{"compound": "zinc-blende Si0.5Ge0.5", "space_group": "F-43m, #216", "method": "GFN1-xTB (tight binding)", "Vickers hardness (empirical estimate) [GPa]": 5.860, "longitudinal speed of sound in a polycrystal [km/s]": 5.952, "transverse speed of sound in a polycrystal [km/s]": 3.277, "elastic Debye temperature [K]": 381.6}
{"compound": "zinc-blende InSb", "space_group": "F-43m", "method": "DFT-r2SCAN", "Vickers hardness (empirical estimate) [GPa]": 3.385, "longitudinal speed of sound in a polycrystal [km/s]": 3.622, "transverse speed of sound in a polycrystal [km/s]": 2.005, "elastic Debye temperature [K]": 202.9, "experimental value": "Knoop hardness = 223 kgf/mm² (zincblende, 300 K), longitudinal speed of sound = 3.7 km/s, transverse speed of sound = 1.91 km/s (293 K), Debye temperature = 208 K (from elastic constants)"}
{"compound": "Sn5Si3", "space_group": "P-43m", "method": "PET-OMat-S (machine-learned potential)", "Vickers hardness (empirical estimate) [GPa]": 4.614, "longitudinal speed of sound in a polycrystal [km/s]": 4.304, "transverse speed of sound in a polycrystal [km/s]": 2.555, "elastic Debye temperature [K]": 270.9}
{"compound": "zinc-blende aluminum monophosphide", "method": "PET-OMat-S+D3(BJ) (machine-learned potential)", "Vickers hardness (empirical estimate) [GPa]": 7.196, "longitudinal speed of sound in a polycrystal [km/s]": 7.985, "transverse speed of sound in a polycrystal [km/s]": 4.480, "elastic Debye temperature [K]": 544.5, "experimental value": "Knoop hardness = 500 kgf/mm² (zincblende, 300 K), Debye temperature = 687 K (300 K)"}
{"compound": "gallium monoarsenide (GaAs)", "method": "GFN1-xTB (tight binding)", "Vickers hardness (empirical estimate) [GPa]": 4.475, "longitudinal speed of sound in a polycrystal [km/s]": 4.377, "transverse speed of sound in a polycrystal [km/s]": 2.438, "elastic Debye temperature [K]": 279.9, "experimental value": "Knoop hardness = 7.5 GPa (sphalerite, single crystal, 25 g load, varies with orientation), longitudinal speed of sound = 5.09 km/s (298 K), transverse speed of sound = 3.35 km/s (single crystal, 300 K, piezoelectrically active shear mode), Debye temperature = 355 K (zincblende)"}
{"compound": "cubic Ga4PN3", "space_group": "P-43m, #215", "method": "DFT (LDA)", "Vickers hardness (empirical estimate) [GPa]": 12.85, "longitudinal speed of sound in a polycrystal [km/s]": 6.931, "transverse speed of sound in a polycrystal [km/s]": 3.886, "elastic Debye temperature [K]": 548.1}
{"compound": "In3GaP4", "space_group": "P-43m", "method": "PET-OMAD-S (machine-learned potential)", "Vickers hardness (empirical estimate) [GPa]": 4.854, "longitudinal speed of sound in a polycrystal [km/s]": 4.866, "transverse speed of sound in a polycrystal [km/s]": 2.629, "elastic Debye temperature [K]": 302.8}
{"compound": "indium monoarsenide (InAs)", "method": "GFN1-xTB (tight binding)", "Vickers hardness (empirical estimate) [GPa]": 2.093, "longitudinal speed of sound in a polycrystal [km/s]": 3.549, "transverse speed of sound in a polycrystal [km/s]": 1.574, "elastic Debye temperature [K]": 173.8, "experimental value": "Knoop hardness = 380 kgf/mm² (25 g load, orientation-dependent), longitudinal speed of sound = 4.2 km/s, transverse speed of sound = 2.35 km/s, Debye temperature = 249 K (bulk value)"}